With GGA-PBEsol, we obtain for Pt8CuCo [Cmmm, no. 65] a mean density of states in a window of roughly ±0.2 eV centred on EF of 1.605 states/eV per atom, a spin polarisation near the Fermi level of -17.78 % and a highest spin magnetic moment among all atomic sites of 1.903 μ_B.

Calculations on Sc2AlF9 [P-3m1] (-0.8% biaxial strain in the (0001) plane) with LDA yield a volume per atom of 14.1 Å^3/atom.

With PET-OMat-S (machine-learned potential), we obtain for CdZn7S5Se3 [P3m1] a volume per atom of 22.2 Å^3/atom.

Calculations on dicalcium silicate [Pbam, no. 55] with HSE yield a computed minimum direct band gap of 5.253 eV.

With GGA-PBEsol, we obtain for AlYCO [P6_3mc, no. 186] an incompressibility of 162 GPa.

Calculations on ZnFeMn2 [P4/mmm, no. 123] with GGA-PBEsol yield a c12 of 56.68 GPa, a c13 of 181.4 GPa, a c33 of 216.2 GPa, a c44 of 166.3 GPa, a highest spin magnetic moment among all atomic sites of 2.232 μ_B and a Poisson's ratio from the Hill-averaged bulk and shear moduli of 0.325.

Calculations on InRu3Ti2 [P4/mmm, no. 123] with HSE yield a volume per atom of 14.9 Å^3/atom.

With GGA-PBEsol, we obtain for Pb3PtSeTe3 [R3m, no. 160] a mean density of states in a window of roughly ±0.2 eV centred on EF of 0.434 states/eV per atom.

With LDA, we obtain for KNaZn2Sb2 [P-3m1] a computed band gap of 0.47 eV.

With r2SCAN+rVV10, we obtain for TiMo3S2Se6 [P3m1] a mean density of states in a window of roughly ±0.4 eV centred on EF of 0.129 states/eV per atom.

Calculations on Sr2Pd3 [Immm] with r²SCAN (remark: without LO-TO splitting) yield a highest-frequency Γ mode without LO–TO splitting of 181 cm⁻¹.

With HISS, we obtain for VCsF3 [Pm-3m, no. 221] a volume per atom of 15.6 Å^3/atom.

Calculations on Al3Fe2Ca [P4/mmm, no. 123] (in the CaRu2Al3 lattice) with r2SCAN+SOC yield a net magnetization of 0.75 Bohr magnetons per atom.

With r2SCAN+SOC, we obtain for CaScTiPt2 [I-4m2] a volume per atom of 21.1 Å^3/atom.

Calculations on Hg3SeTe2 [P3m1] with PET-OMat-S (machine-learned potential) yield a formation energy per atom of -0.16 eV/atom.

With MACE-MPA-0 (machine-learned potential), we obtain for Cu5Cr [P4/mmm, no. 123] (remark: not the ground state) a c44 of 76.98 GPa, a Poisson's ratio from the Hill-averaged bulk and shear moduli of 0.367, a vL (polycrystal) of 4.536 km s⁻¹, a polycrystalline transverse sound velocity of 2.077 km s⁻¹ and an elastic-constant Debye temperature TD of 304.1 K.